Compound, Case, Method, Remark, Result
amorphous HfO₂ with 6.7×10¹⁴ OH/cm², "reaction [CH3O3S]* + HfCp(NMe2)3 → NMe2* + [CH3O3S]Hf(C5H5)(NMe2)2* (HfCp(NMe2)3 = (cyclopentadienyl)tris(dimethylamido)hafnium) at a full inhibitor layer of methanesulfonic acid (bound by MeSO3H + OH* → CH3SO3* + H2O; 4.2 per nm²), less one molecule per cell,, supercell area 1.19 nm², p_gas = 10 Pa", transition-state theory on HSE06-D3(BJ)//r²SCAN+rVV10, "not checked against measurements; from a constrained structure, not a true saddle; one patch of a glass that a learned potential made; the reference layer relaxed to a lower form; with estimated vibrations", "log k (base 10, k in s⁻¹) for the surface reaction from the adsorbed state at 250 °C -9.2"
gaseous Ru(C4H6)⁻, "doublet, anion of: (butadiene)ruthenium", B2GP-PLYP-D3(BJ)//ωB97X-D3(BJ), -, electronic energy difference E(quartet) − E(doublet) 0.47 eV